crystal; case; method; remark; result
amorphous In-Ga-Zn oxide (In:Ga:Zn = 3:2:1); O atom (bonded to 1 In, 1 Ga and 2 Zn at 1.89 to 2.13 Å), defect-free, quenched sample 8; r2SCAN with semicore states; "such values missed their lab check; a learned potential made the glass"; ¹⁷O NMR quadrupolar coupling parameter C_Q 2.58 MHz
amorphous Ga-Zn mixed oxide with a molar Ga-to-Zn ratio of 1:1; "O atom (bonded to 1 Ga and 2 Zn; 3.56 Å from the defect) at interstitial H (charge +1; as a hydroxyl; nearest metals Zn at 2.4 Å, Zn at 2.5 Å, Zn at 2.5 Å, Ga at 3.0 Å and Zn at 3.0 Å)"; HSE06 on r2SCAN geometries; "such values missed their lab check; a learned potential made the glass"; ¹⁷O NMR quadrupolar coupling parameter C_Q 3.59 MHz
amorphous indium gallium zinc oxide with an atomic ratio of In:Ga:Zn = 1:3:6; "O atom (bonded to 2 In and 2 Zn; 3.72 Å from the defect) at an O vacancy (charge 0; the missing O was bonded to 3 In and 1 Zn; nearest metals In at 2.0 Å, Zn at 2.4 Å, In at 2.5 Å, In at 2.5 Å and In at 3.0 Å)"; r²SCAN; "such values missed their lab check; a learned potential made the glass; it may ionize in a larger cell"; "¹⁷O NMR quadrupolar coupling parameter C_Q -2.10 MHz; asymmetry parameter of the nuclear quadrupole interaction 0.63"
amorphous indium gallium zinc oxide with an atomic ratio of In:Ga:Zn = 1:4:1; "O atom (bonded to 2 Ga; to 1 In and 2 Ga without the defect; 3.74 Å from the defect) at interstitial H (charge -1; as a hydroxyl; nearest metals Ga at 2.4 Å, Ga at 2.5 Å, In at 2.5 Å, Ga at 3.3 Å and Ga at 3.5 Å)"; HSE06 on r2SCAN geometries; "such values missed their lab check; a learned potential made the glass; the structure isn't a minimum in HSE06; metals trap two of the electrons, and in HSE06 such forms are almost never as stable as charge +1; includes a lasting rearrangement of the glass; the sign means little, as η is near 1"; ¹⁷O NMR quadrupolar coupling parameter C_Q 5.04 MHz
amorphous In-Ga oxide (In:Ga = 1:5); "O atom (bonded to 3 Ga; 2.46 Å from the defect) at interstitial H (charge +1; as a hydroxyl; nearest metals Ga at 2.4 Å, Ga at 2.5 Å, Ga at 2.6 Å, Ga at 3.0 Å and Ga at 3.4 Å)"; HSE06 on r2SCAN geometries; "such values missed their lab check; a learned potential made the glass"; ¹⁷O NMR quadrupolar coupling parameter C_Q 7.22 MHz
amorphous In-Ga oxide (In:Ga = 2:1); O atom (bonded to 1 In and 2 Ga at 1.92 to 2.06 Å), defect-free, quenched sample 5; LAK on r2SCAN geometries; "such values missed their lab check; a learned potential made the glass"; ¹⁷O NMR quadrupolar coupling parameter C_Q 5.86 MHz
amorphous Ga-Zn mixed oxide with a molar Ga-to-Zn ratio of 5:1; "O atom (neighbours Ga at 1.91 Å (which has 5 O), Zn at 1.92 Å (5 O), Ga at 2.07 Å (5 O), Zn at 2.13 Å (5 O); 3.68 Å from the defect) at an O vacancy (charge 0; the missing O was bonded to 3 Ga; nearest metals Ga at 1.6 Å, Ga at 1.7 Å, Ga at 2.1 Å, Zn at 2.8 Å and Ga at 3.0 Å)"; HSE06 on r2SCAN geometries; "such values missed their lab check; a learned potential made the glass"; "¹⁷O NMR quadrupolar coupling parameter C_Q 2.79 MHz; asymmetry parameter of the nuclear quadrupole interaction 0.35"
amorphous In-Zn oxide (In:Zn = 2:1); "O atom (bonded to 3 In and 1 Zn; 3.15 Å from the defect) at an O vacancy (charge 0; the missing O was bonded to 3 In and 1 Zn; nearest metals In at 1.6 Å, In at 2.1 Å, In at 2.4 Å, Zn at 2.7 Å and In at 3.7 Å)"; HSE06 on r2SCAN geometries; "such values missed their lab check; a learned potential made the glass; it may ionize in a larger cell; the sign means little, as η is near 1"; ¹⁷O NMR quadrupolar coupling parameter C_Q -2.57 MHz
amorphous Ga-Zn mixed oxide with a molar Ga-to-Zn ratio of 2:1; "O atom (bonded to 2 Ga and 1 Zn; 3.92 Å from the defect) at interstitial H (charge -1; as a hydroxyl; nearest metals Ga at 2.5 Å, Zn at 2.5 Å, Zn at 2.5 Å, Zn at 2.6 Å and Ga at 2.7 Å)"; r²SCAN; "such values missed their lab check; a learned potential made the glass; metals trap two of the electrons; includes a lasting rearrangement of the glass"; "¹⁷O NMR quadrupolar coupling parameter C_Q 5.59 MHz; asymmetry parameter of the nuclear quadrupole interaction 0.72"
amorphous In-Ga-Zn oxide (In:Ga:Zn = 2:3:1); "O atom (bonded to 2 Ga and 1 Zn; 2.65 Å from the defect) at an O vacancy (charge +2; the missing O was bonded to 1 In and 2 Ga; nearest metals Ga at 1.9 Å, In at 2.0 Å, Ga at 2.2 Å, In at 2.9 Å and Ga at 3.6 Å)"; HSE06 on r2SCAN geometries; "such values missed their lab check; a learned potential made the glass; includes a lasting rearrangement of the glass"; ¹⁷O NMR quadrupolar coupling parameter C_Q 5.69 MHz
amorphous Ga-Zn mixed oxide with a molar Ga-to-Zn ratio of 1:2; O atom (bonded to 1 Ga and 2 Zn at 1.84 to 1.86 Å), undefected host, quenched structure no. 6; LAK on r2SCAN geometries; "such values missed their lab check; a learned potential made the glass"; ¹⁷O NMR quadrupolar coupling parameter C_Q 3.08 MHz